isoferroplatinum (Pt$_{3}$Fe), (1 1 1) slab / RPBE / H adsorption energy (RPBE): -0.36 eV